Computed values

With HSE06 on r2SCAN geometries, we obtain for a Ga atom (with a share of the trapped electrons; neighbours O at 1.88, 1.92 and 2.06 Å; nearest metal Zn at 2.41 Å; 2.23 Å from the defect) at an O vacancy (charge 0; the missing O was bonded to 2 Ga and 2 Zn; nearest metals Zn at 2.1 Å, Ga at 2.2 Å, Ga at 2.2 Å, Zn at 2.3 Å and Ga at 3.5 Å) in amorphous Ga-Zn mixed oxide with a molar Ga-to-Zn ratio of 2:1 (remark: such values missed their lab check; a learned potential made the glass) a NQCC C_Q for Ga-71 of 31.5 MHz and an EFG asymmetry parameter η of 0.83.

Calculations on a Ga atom (bonded to 5 O at 1.85 to 2.22 Å) in amorphous Ga-Zn mixed oxide with a molar Ga-to-Zn ratio of 5:1 (no defects, quench #5) with LAK on r2SCAN geometries (remark: such values missed their lab check; a learned potential made the glass) yield a NQCC C_Q for Ga-71 of 22.7 MHz.

With HSE06 on r2SCAN geometries, we obtain for a Ga atom (bonded to 4 O; to 5 O without the defect; 2.22 Å from the defect) at an O vacancy (charge +2; the missing O was bonded to 1 In and 2 Ga; nearest metals Ga at 2.2 Å, Ga at 2.3 Å, In at 2.5 Å, Ga at 2.8 Å and Ga at 3.6 Å) in amorphous In-Ga oxide (In:Ga = 1:1) (remark: such values missed their lab check; a learned potential made the glass) a NQCC C_Q for Ga-71 of -31.3 MHz.

With LAK on r2SCAN geometries, we obtain for a Ga atom (bonded to 5 O; to 4 O without the defect; 2.76 Å from the defect) at an O vacancy holding one H (charge -1; as H on metal; the missing O was bonded to 2 In and 1 Zn; nearest metals In at 1.5 Å, In at 1.8 Å, Zn at 2.1 Å, Ga at 3.3 Å and Zn at 3.5 Å) in amorphous InGaZnO4 of low density (5.24 g/cm³) (remark: such values missed their lab check; a learned potential made the glass; it may ionize in a larger cell; metals trap two of the electrons, and in HSE06 such forms are almost never as stable as charge +1) a NQCC C_Q for Ga-71 of -22.1 MHz.

With LAK on r2SCAN geometries, we obtain for a Ga atom (bonded to 4 O; 3.50 Å from the defect) at an O vacancy (charge +2; the missing O was bonded to 2 Ga and 1 Zn; nearest metals Zn at 2.0 Å, Ga at 2.2 Å, Ga at 2.9 Å, Zn at 3.3 Å and Ga at 3.5 Å) in amorphous Ga-Zn mixed oxide with a molar Ga-to-Zn ratio of 1:1 (remark: such values missed their lab check; a learned potential made the glass) a NQCC C_Q for Ga-71 of 18.3 MHz.

Calculations on a Ga atom (bonded to 4 O and 1 H; to 4 O without the defect; 1.84 Å from the defect) at an O vacancy holding two H (charge 0; as two H on metals; the missing O was bonded to 3 Ga; nearest metals Ga at 1.9 Å, Ga at 2.3 Å, Ga at 2.7 Å, Ga at 3.0 Å and Ga at 3.3 Å) in amorphous In-Ga oxide (In:Ga = 1:2) with HSE06 on r2SCAN geometries (remark: such values missed their lab check; a learned potential made the glass; includes a lasting rearrangement of the glass) yield a NQCC C_Q for Ga-71 of 22.5 MHz.

With r2SCAN with semicore states, we obtain for a Ga atom (bonded to 5 O at 1.87 to 2.34 Å) in Ga2O3 in the amorphous state (no defects, quench #5) (remark: such values missed their lab check; a learned potential made the glass) a NQCC C_Q for Ga-71 of 16.4 MHz.

With r2SCAN meta-GGA, we obtain for a Ga atom (bonded to 4 O; 3.88 Å from the defect) at an O vacancy holding one H (charge +1; as H on metal; the missing O was bonded to 2 In and 2 Ga; nearest metals Ga at 1.9 Å, Ga at 2.2 Å, In at 2.4 Å, In at 2.4 Å and Zn at 3.5 Å) in a-InGaZnO (In:Ga:Zn = 2:3:1) (remark: such values missed their lab check; a learned potential made the glass) a NQCC C_Q for Ga-71 of 14.9 MHz and an EFG asymmetry parameter η of 0.82.

Calculations on a Ga atom (bonded to 4 O; 3.89 Å from the defect) at interstitial H (charge -1; as a hydroxyl; nearest metals Ga at 2.5 Å, Ga at 2.7 Å, In at 2.7 Å, In at 2.7 Å and Zn at 2.8 Å) in amorphous In-Ga-Zn oxide (In:Ga:Zn = 1:4:1) with LAK on r2SCAN geometries (remark: such values missed their lab check; a learned potential made the glass; metals trap two of the electrons, and in HSE06 such forms are almost never as stable as charge +1; includes a lasting rearrangement of the glass) yield a NQCC C_Q for Ga-71 of 14.9 MHz.

With r2SCAN with semicore states, we obtain for a Ga atom (bonded to 6 O at 1.89 to 2.17 Å) in amorphous In-Ga mixed oxide with a molar In-to-Ga ratio of 1:5 (no defects, quench #3) (remark: such values missed their lab check; a learned potential made the glass) a NQCC C_Q for Ga-71 of -18.2 MHz.

With HSE06 on r2SCAN geometries, we obtain for a Ga atom (bonded to 4 O; 2.68 Å from the defect) at interstitial H (charge +1; as a hydroxyl; nearest metals Zn at 2.4 Å, Zn at 2.4 Å, In at 2.5 Å, In at 2.6 Å and Ga at 2.7 Å) in a-InGaZnO (In:Ga:Zn = 2:1:2) (remark: such values missed their lab check; a learned potential made the glass) a NQCC C_Q for Ga-71 of 22.6 MHz.

Calculations on a Ga atom (bonded to 4 O; 3.50 Å from the defect) at an O vacancy holding one H (charge -1; as H on metal; the missing O was bonded to 1 In and 2 Ga; nearest metals Ga at 1.7 Å, Ga at 2.1 Å, Ga at 2.5 Å, In at 3.2 Å and In at 3.4 Å) in a-InGaZnO (In:Ga:Zn = 1:2:1) with HSE06 on r2SCAN geometries (remark: such values missed their lab check; a learned potential made the glass; metals trap two of the electrons, and in HSE06 such forms are almost never as stable as charge +1; includes a lasting rearrangement of the glass) yield a NQCC C_Q for Ga-71 of 17.3 MHz.

With LAK on r2SCAN geometries, we obtain for a Ga atom (bonded to 4 O at 1.80 to 1.88 Å) (the highest in coupling of 3 such) in amorphous Ga-Zn mixed oxide with a molar Ga-to-Zn ratio of 1:2 (no defects, quench #4) (remark: such values missed their lab check; a learned potential made the glass) a NQCC C_Q for Ga-71 of 17.9 MHz.

Calculations on a Ga atom (bonded to 6 O; to 5 O without the defect; 2.58 Å from the defect) at two interstitial H from a split H2 (charge 0; as one H on metal and a hydroxyl; the metals nearest to either H are In at 1.8 Å, Ga at 2.6 Å, In at 2.7 Å, In at 2.7 Å and In at 2.8 Å) in amorphous In-Ga mixed oxide with a molar In-to-Ga ratio of 2:1 with r2SCAN meta-GGA (remark: such values missed their lab check; a learned potential made the glass) yield a NQCC C_Q for Ga-71 of -11.3 MHz and an EFG asymmetry parameter η of 0.80.